Calculations on [Cr(C3H3O4)(H2O)4]2+ = [Cr(C3H2O4)(H2O)4]+ + H+ (aqueous) (ligand, in any protonation state: malonate) with PBE0-D3(BJ)/SMD//B3LYP-D4 with 12 explicit outer waters (remark: the same calculation in ωB97M-V/SMD missed its lab check; the method's mean absolute error on like measurements is 2.2 log units) yield a −log K_a at 25 °C of -2.3.

With ωB97M-V/SMD//B3LYP-D4 with 12 explicit outer waters, we obtain for H⁺ dissociation from aqueous [Sr(C6H5O7)(H2O)5]⁻ to form [Sr(C6H5O7)(OH)(H2O)4]²⁻ (ligand, in any protonation state: citrate) (remark: this method missed its lab check; the method's mean absolute error on like measurements is 1.6 log units) a −log K_a at 25 °C of 15.8 and a standard reaction Gibbs energy at 25 °C of 90.2 kJ/mol.

With ωB97M-V/C-PCM//B3LYP-D4 with no outer waters and a literature proton hydration energy, we obtain for [Ni(C3H4N2)2(H2O)4]2+ = [Ni(C3H4N2)2(OH)(H2O)3]+ + H+ (aqueous) (ligand, in any protonation state: imidazole) (remark: the same calculation in ωB97M-V/SMD missed its lab check) a −log K_a at 25 °C of 10.0.

Calculations on the reaction [Bi(C6H6O7)(H2O)5]⁺ ⇌ [Bi(C6H5O7)(H2O)4] + H2O + H⁺ in aqueous solution (ligand, in any protonation state: citrate) with ωB97M-V/SMD//B3LYP-D4 with 12 explicit outer waters (remark: this method missed its lab check; the method's mean absolute error on like measurements is 1.6 log units) yield a −log K_a at 25 °C of 0.5 and a standard reaction Gibbs energy at 25 °C of 3.1 kJ/mol.

Calculations on the loss of H⁺ and H2O from the neutral complex [TeCl(OH)3(H2O)2] to form [TeOCl(OH)2(H2O)]⁻ in water with ωB97M-V/SMD//B3LYP-D4 with 12 explicit outer waters (remark: this method missed its lab check; the method's mean absolute error on like measurements is 1.6 log units) yield a −log K_a at 25 °C of 5.7 and a standard reaction Gibbs energy at 25 °C of 32.5 kJ/mol.

With PBE0-D3(BJ)/SMD//B3LYP-D4 with 12 explicit outer waters, we obtain for the dissociation of [Hg(C3H4N2)(H2O)5]²⁺ into [Hg(C3H4N2)(OH)(H2O)2]⁺, H⁺ and 2 H2O in water (ligand, in any protonation state: pyrazole) (remark: the same calculation in ωB97M-V/SMD missed its lab check; the method's mean absolute error on like measurements is 2.2 log units; a structure keeps a stray imaginary mode) a −log K_a at 25 °C of 1.1.

Calculations on the acid dissociation [Cd(C4H4O6)(H2O)5] ⇌ [Cd(C4H4O6)(OH)(H2O)2]⁻ + H⁺ + 2 H2O in water (ligand, in any protonation state: L-tartrate) with ωB97M-V/C-PCM//B3LYP-D4 with no outer waters and a literature proton hydration energy (remark: the same calculation in ωB97M-V/SMD missed its lab check) yield a −log K_a at 25 °C of 9.5.

Calculations on the solution equilibrium [Ba(C5H7O2)(H2O)7]^+ + H2O <=> [Ba(C5H7O2)(OH)(H2O)7] + H^+ (water as solvent) (ligand, in any protonation state: acetylacetonate) with ωB97M-V/SMD//B3LYP-D4 with no outer waters and a literature proton hydration energy (remark: this method missed its lab check; the method's mean absolute error on like measurements is 4.1 log units) yield a −log K_a at 25 °C of 15.3 and a standard reaction Gibbs energy at 25 °C of 87.6 kJ/mol.

With r2SCAN-D4/SMD//B3LYP-D4 with 12 explicit outer waters, we obtain for [Co(CH2N5)(H2O)5]2+ = [Co(CH2N5)(OH)(H2O)4]+ + H+ (aqueous) (ligand, in any protonation state: 5-aminotetrazolate) (remark: the same calculation in ωB97M-V/SMD missed its lab check; the method's mean absolute error on like measurements is 2.6 log units; a ligand is largely a radical, so the oxidation state is only formal) a −log K_a at 25 °C of -6.8.

Calculations on the dissociation of [Y(C3H3O4)(H2O)7]²⁺ into [Y(C3H2O4)(H2O)5]⁺, H⁺ and 2 H2O in water (ligand, in any protonation state: malonate) with r2SCAN-D4/SMD//B3LYP-D4 with 12 explicit outer waters (remark: the same calculation in ωB97M-V/SMD missed its lab check; the method's mean absolute error on like measurements is 2.6 log units) yield a −log K_a at 25 °C of -1.3.

Calculations on [TaF2(OH)3(H2O)] = [TaOF2(OH)2(H2O)]⁻ + H⁺ in aqueous solution with ωB97M-V/SMD//B3LYP-D4 with no outer waters and a literature proton hydration energy (remark: this method missed its lab check; the method's mean absolute error on like measurements is 4.1 log units) yield a −log K_a at 25 °C of 1.9 and a standard reaction Gibbs energy at 25 °C of 10.8 kJ/mol.

With PBE0-D3(BJ)/SMD//B3LYP-D4 with 12 explicit outer waters, we obtain for the reaction [Sn(C2HO4)(H2O)3]⁺ ⇌ [Sn(C2O4)(H2O)2] + H2O + H⁺ in aqueous solution (ligand, in any protonation state: oxalate) (remark: the same calculation in ωB97M-V/SMD missed its lab check; the method's mean absolute error on like measurements is 2.2 log units) a −log K_a at 25 °C of -3.2.

With PBE0-D3(BJ)/SMD//B3LYP-D4 with no outer waters and a literature proton hydration energy, we obtain for [Fe(C2O4)(H2O)4] = [Fe(C2O4)(OH)(H2O)3]⁻ + H⁺ in aqueous solution (ligand, in any protonation state: oxalate) (remark: the same calculation in ωB97M-V/SMD missed its lab check; the method's mean absolute error on like measurements is 4.1 log units) a −log K_a at 25 °C of 11.9.

With DLPNO-CCSD(T)/CBS//B3LYP-D4 plus ωB97M-V/SMD solvation with no outer waters and a literature proton hydration energy, we obtain for the acid–base equilibrium [Au(C2H8N2)(H2O)2]³⁺ ⇌ H⁺ + [Au(C2H8N2)(OH)(H2O)]²⁺ in aqueous medium (ligand, in any protonation state: ethylenediamine) (remark: the same calculation in ωB97M-V/SMD missed its lab check; the method's mean absolute error on like measurements is 4.4 log units) a −log K_a at 25 °C of -10.6.

With r2SCAN-D4/SMD//B3LYP-D4 with no outer waters and a literature proton hydration energy, we obtain for the dissociation of [Bi(C2H7O7P2)(H2O)7]²⁺ into [Bi(C2H6O7P2)(H2O)6]⁺, H2O and H⁺ in water (ligand, in any protonation state: 1-hydroxyethane-1,1-diphosphonate) (remark: the same calculation in ωB97M-V/SMD missed its lab check; the method's mean absolute error on like measurements is 4.0 log units) a −log K_a at 25 °C of -3.5.

Calculations on the aqueous equilibrium [Fe(C10H12N2O8)(H2O)]⁻ ⇌ [Fe(C10H12N2O8)(OH)]²⁻ + H⁺ (ligand, in any protonation state: ethylenediaminetetraacetate) with r2SCAN-D4/SMD//B3LYP-D4 with 12 explicit outer waters (remark: the same calculation in ωB97M-V/SMD missed its lab check; the method's mean absolute error on like measurements is 2.6 log units) yield a −log K_a at 25 °C of 9.1.

Calculations on the acid dissociation [Ce(C2H5O7P2)(H2O)6] ⇌ [Ce(C2H4O7P2)(H2O)4]⁻ + H⁺ + 2 H2O in water (ligand, in any protonation state: 1-hydroxyethane-1,1-diphosphonate) with r2SCAN-D4/SMD//B3LYP-D4 with no outer waters and a literature proton hydration energy (remark: the same calculation in ωB97M-V/SMD missed its lab check; the method's mean absolute error on like measurements is 4.0 log units; Ce's f orbital was held fixed, which can move it by several kJ/mol) yield a −log K_a at 25 °C of 10.7.

With ωB97M-V/SMD//B3LYP-D4 with no outer waters and a literature proton hydration energy, we obtain for the reaction [Fe(C6H5O2)(H2O)4]⁺(aq) ⇌ [Fe(C6H4O2)(H2O)4](aq) + H⁺(aq) (ligand, in any protonation state: catecholate) (remark: this method missed its lab check; the method's mean absolute error on like measurements is 4.1 log units) a −log K_a at 25 °C of 7.1 and a standard reaction Gibbs energy at 25 °C of 40.6 kJ/mol.

Calculations on the loss of H⁺ and H2O from the neutral complex [Hg(C2O4)(H2O)3] to form [Hg(C2O4)(OH)(H2O)]⁻ in water (ligand, in any protonation state: oxalate) with r2SCAN-D4/SMD//B3LYP-D4 with 12 explicit outer waters (remark: the same calculation in ωB97M-V/SMD missed its lab check; the method's mean absolute error on like measurements is 2.6 log units) yield a −log K_a at 25 °C of 4.9.

Calculations on [Zr(C3H3O4)(OH)(H2O)4]2+ = [Zr(C3H2O4)(OH)(H2O)4]+ + H+ (aqueous) (ligand, in any protonation state: malonate) with PBE0-D3(BJ)/SMD//B3LYP-D4 with no outer waters and a literature proton hydration energy (remark: the same calculation in ωB97M-V/SMD missed its lab check; the method's mean absolute error on like measurements is 4.1 log units) yield a −log K_a at 25 °C of -3.8.

With r2SCAN-D4/SMD//B3LYP-D4 with no outer waters and a literature proton hydration energy, we obtain for the aqueous equilibrium [Ru(C3H4N2)2(H2O)4]³⁺ ⇌ [Ru(C3H4N2)2(OH)(H2O)3]²⁺ + H⁺ (ligand, in any protonation state: imidazole) (remark: the same calculation in ωB97M-V/SMD missed its lab check; the method's mean absolute error on like measurements is 4.0 log units) a −log K_a at 25 °C of -6.3.

With r2SCAN-D4/SMD//B3LYP-D4 with no outer waters and a literature proton hydration energy, we obtain for the aqueous equilibrium [Sb(C6H6O7)(OH)] + H2O ⇌ [Sb(C6H4O7)(H2O)2]⁻ + H⁺ (ligand, in any protonation state: citrate) (remark: the same calculation in ωB97M-V/SMD missed its lab check; the method's mean absolute error on like measurements is 4.0 log units) a −log K_a at 25 °C of 5.6.

Calculations on the aqueous equilibrium [In(C2H3N3)2(H2O)4]³⁺ ⇌ [In(C2H3N3)2(OH)(H2O)3]²⁺ + H⁺ (ligand, in any protonation state: 1,2,4-triazole) with ωB97M-V/C-PCM//B3LYP-D4 with no outer waters and a literature proton hydration energy (remark: the same calculation in ωB97M-V/SMD missed its lab check) yield a −log K_a at 25 °C of -5.8.

With LC-ωPBE-D3(BJ)/SMD//B3LYP-D4 with no outer waters and a literature proton hydration energy, we obtain for the conversion of aqueous [Hf(C2H3O2)(OH)(H2O)4]²⁺ and H2O into [Hf(C2H3O2)(OH)2(H2O)4]⁺ and H⁺ (ligand, in any protonation state: acetate) (remark: the same calculation in ωB97M-V/SMD missed its lab check; the method's mean absolute error on like measurements is 4.1 log units) a −log K_a at 25 °C of 4.3.

Calculations on the reaction [Sn(NO3)(H2O)3]⁺ ⇌ [Sn(NO3)(OH)(H2O)] + H2O + H⁺ in aqueous solution (ligand, in any protonation state: nitrate) with ωB97M-V/C-PCM//B3LYP-D4 with no outer waters and a literature proton hydration energy (remark: the same calculation in ωB97M-V/SMD missed its lab check) yield a −log K_a at 25 °C of -4.5.

With PBE0-D3(BJ)/SMD//B3LYP-D4 with 12 explicit outer waters, we obtain for the loss of H⁺ and H2O from the neutral complex [Ga(C10H13N2O8)(H2O)] to form [Ga(C10H12N2O8)]⁻ in water (ligand, in any protonation state: ethylenediaminetetraacetate) (remark: the same calculation in ωB97M-V/SMD missed its lab check; the method's mean absolute error on like measurements is 2.2 log units; a structure keeps a stray imaginary mode) a −log K_a at 25 °C of 1.4.

Calculations on the reaction [Au(C2H9N2)(OH)]⁺(aq) ⇌ [Au(C2H8N2)(OH)](aq) + H⁺(aq) (ligand, in any protonation state: ethylenediamine) with ωB97M-V/SMD//B3LYP-D4 with no outer waters and a literature proton hydration energy (remark: this method missed its lab check; the method's mean absolute error on like measurements is 4.1 log units) yield a −log K_a at 25 °C of 5.6 and a standard reaction Gibbs energy at 25 °C of 31.9 kJ/mol.

With r2SCAN-D4/SMD//B3LYP-D4 with no outer waters and a literature proton hydration energy, we obtain for [Sn(C2H4NO2)(OH)3(H2O)] = [Sn(C2H4NO2)(OH)4]⁻ + H⁺ in aqueous solution (ligand, in any protonation state: glycinate) (remark: the same calculation in ωB97M-V/SMD missed its lab check; the method's mean absolute error on like measurements is 4.0 log units) a −log K_a at 25 °C of 5.0.